DFT results

TaMoBeB (Amm2) by r2SCAN meta-GGA => phonon-limited resistivity along the most conductive direction at 300 K 15.88 μΩ·cm
ZrNb2C3 (P-3m1) by GGA-PBEsol => phonon-limited resistivity along the most conductive direction at 300 K 21.46 μΩ·cm, ratio of the largest to the smallest principal resistivity 1.02, phonon-limited electrical resistivity at 77 K from the Ziman formula 1.94 μΩ·cm, temperature coefficient of the phonon-limited resistivity at 300 K 0.445 % per K, electron mean free time in the Drude model at 300 K 7.2 fs, plasma frequency (PBEsol) 5.59 eV
Zr2Si (#140) by GGA-PBEsol => phonon-limited resistivity along the most conductive direction at 300 K 11.75 μΩ·cm, ratio of the largest to the smallest principal resistivity 2.48, phonon-limited electrical resistivity at 77 K from the Ziman formula 2.40 μΩ·cm, temperature coefficient of the phonon-limited resistivity at 300 K 0.379 % per K, electron mean free time in the Drude model at 300 K 19.9 fs, plasma frequency (PBEsol) 3.55 eV
YMgAg (#189) by r2SCAN meta-GGA => phonon-limited resistivity along the most conductive direction at 300 K 22.95 μΩ·cm